DFT results

* monoclinic HfO2, Ca-on-Hf substitution neighboring H at an interstitial site, μ_tot(q = +2) = 1 μB, μ_tot(q = +1) = 0 μB: HISS (remark: the same atoms are lower as another defect; the host also self-traps holes; from an extrapolated curve; such barriers missed their lab check, and real ones can be far lower) E_b,p (classical, CC diagram, q = +1 before capture) 0.07 eV, Marcus hole-capture barrier, q = +1 0.07 eV